Computed values

transition-state theory on r2SCAN+rVV10 (no better than guessing on published processes) run on clean Mo(110) surface versus an a-SiO2 surface with 4.1 OH groups per nm², initial uptake of Mo(CO)6 after the inhibitor butanoic acid (100 Pa; a layer with a one-molecule gap in each cell wherever it stays), precursor pressure of 10 Pa (remark: this method missed its lab check on sticking probabilities; first steps on ideal surfaces, not a film's selectivity; one patch of a glass that a learned potential made; the limits are for a further step that takes 1 s or no time; the slab has a lower form; this approach missed its lab check on selectivity; uptake on Mo(110) is rough; uptake on SiO2 is rough) finished: lower limit of the common logarithm of the Mo(110)-to-SiO2 uptake-rate ratio at 150 °C = 9.5, lower limit of the common logarithm of the Mo(110)-to-SiO2 uptake-rate ratio at 250 °C = 4.7, orders of magnitude by which uptake on Mo(110) is faster than on SiO2 at 150 °C, upper limit = 11.1, orders of magnitude by which uptake on Mo(110) is faster than on SiO2 at 250 °C, upper limit = 9.7